First-principles data

| compound | symmetry | system | functional | remark | work function [eV] | measured |
|---|---|---|---|---|---|---|
| ordered GaTe<sub>0.5</sub>S<sub>0.5</sub> | - | neutral V<sub>Ga</sub> (next to 1 Ga and 3 S) in a sheet, supercell size: 48 atoms | DFT-PBEsol | doubtful | 4.98 | - |
| Ti2WB2 | - | (100) film, about 9 Å thick (on the ordered crystal's own axes), with Zr for the outermost Ti | DFT (r2SCAN) | - | 3.38 | - |
| YHfSb | - | slab model of the (100) surface, around 8 Å in thickness, indices relative to the ordered structure's axes, outermost Y exchanged for Lu | DFT (r2SCAN) | - | 3.92 | - |
| CaRuGa2 | Pnma | (010) surface, 10.2 Å film | HISS | - | 3.98 | - |
| Ge2Si2C | Imm2 | (100) surface, 5.4 Å film | AM05 | doubtful: the cells may differ in a second way, such as a distortion that only some of them made, so their differences needn't come from the stated change | 4.53 | - |
| (101) Nb<sub>8</sub>Ru surface | No. 139 | 6.1 Å thick film | GAM | - | 3.57 | - |
| (10-10) ReO<sub>3</sub> surface | No. 191 | 15.4 Å thick film | vdW-DF-cx | - | 6.52 | ReO3 (Pm-3m): work function = 6.75 eV (polycrystalline thin film) |
| (11-20) Au<sub>2</sub>Sn<sub>3</sub> surface | No. 167 | 10.9 Å thick film | DFT-PBEsol | - | 4.27 | - |
| ZrNi<sub>2</sub>Ga | - | slab model of the (110) surface, thickness ≈ 8 Å | DFT (r2SCAN) | - | 3.83 | - |
| (10-10) Ta<sub>3</sub>V<sub>3</sub>Rh<sub>2</sub> surface | No. 155 | 10.0 Å thick film | DFT (r2SCAN) | - | 4.10 | - |
| (010) MgRhSi<sub>2</sub> surface | No. 63 | 4.5 Å thick film | r2SCAN+D3(BJ)-ATM | - | 4.34 | - |
| TiCo2P2 | P-3m1 | (11-20) surface, 7.2 Å film | DFT (r2SCAN) | - | 4.59 | - |
| TiNbMo2N4 | P-6m2 | (11-20) surface, 5.7 Å film | r2SCAN+SOC | - | 3.58 | - |
| (10-10) Ca<sub>3</sub>RhGa<sub>3</sub>Ge<sub>2</sub> surface | No. 189 | 11.9 Å thick film | optB88-vdW | - | 2.58 | - |
| HfNbSnS<sub>6</sub> | No. 149 | 2D slab, layer number N = 1 | DFT (LDA) | - | 6.21 | - |
| (110) ScPd<sub>6</sub>Ga<sub>2</sub> surface | No. 12 | 7.7 Å thick film | r2SCAN+D3(BJ) | - | 4.58 | - |
| (110) TiMo<sub>2</sub> surface | No. 139 | 8.8 Å thick film | DFT (r2SCAN) | - | 4.53 | - |
| Pd2Ni | Immm | (110) surface, 10.8 Å film | DFT (r2SCAN) | - | 4.84 | - |
| (001) Zr<sub>2</sub>O surface | No. 136 | 4.9 Å thick film | hybrid DFT (HSE06) | - | 3.34 | - |
| (100) AlAsO<sub>4</sub> surface | No. 65 | 12.0 Å thick film | r2SCAN+rVV10 | - | 8.02 | - |
| (010) Ca<sub>3</sub>Ni<sub>2</sub>Sn<sub>4</sub> surface | No. 12 | 4.6 Å thick film | DFT (r2SCAN) | - | 3.67 | - |
| (110) Nb<sub>8</sub>W<sub>2</sub>Mo surface | No. 12 | 8.5 Å thick film | MS0 | - | 3.83 | - |
| (111) Cu3Au-type Pt<sub>3</sub>In surface | - | 4.6 Å thick film | DFT (r2SCAN) | - | 4.98 | - |
| Ir<sub>2</sub>NiGe<sub>4</sub> | - | slab model of the (001) surface, slab thickness of about 11 Å, surface indexed in the ordered cell | hybrid DFT (HSE06) | - | 4.74 | - |